{"compound": "Mn2Au3Al intermetallic", "space_group": "P4mm", "method": "PBEsol", "electronic DOS in a window of about ±0.4 eV centered on the Fermi energy [states/eV per atom]": 0.572, "electron spin polarization in an energy window around EF [%]": -44.98, "largest atomic spin magnetic moment [μB]": 3.940}
{"compound": "MgZrRhIn intermetallic", "space_group": "F-43m", "system": "(1 1 0) surface plane, 7.0 Å thick film", "method": "LDA+SOC", "surface energy γ [J/m^2]": 1.61}
{"compound": "YCuBC", "space_group": "P4/nmm", "system": "(100) surface, 7.1 Å film", "method": "SevenNet-0 (machine-learned potential)", "surface energy γ [J/m^2]": 1.42}
{"compound": "orthorhombic antiperovskite Sr3SiO", "system": "(1 0 0) surface plane, 7.1 Å thick film", "method": "PBEsol", "E_vac − E_VBM [eV]": 1.97}